Calculated properties

| Formula | Symmetry | Functional | Result |
|---|---|---|---|
| NaLi<sub>2</sub>Rh<sub>3</sub>O<sub>6</sub> | C2/m | DFT (r2SCAN) | d<sub>NN</sub>(Rh–O) 2.04 Å; d<sub>NN</sub>(Li–O) 2.18 Å; d<sub>NN</sub>(Na–O) 2.26 Å |
| CoNi<sub>4</sub>Ga<sub>5</sub> | P4/mmm | DFT (r2SCAN) | d<sub>NN</sub>(Co–Ga) 2.47 Å; d<sub>NN</sub>(Ni–Ga) 2.48 Å |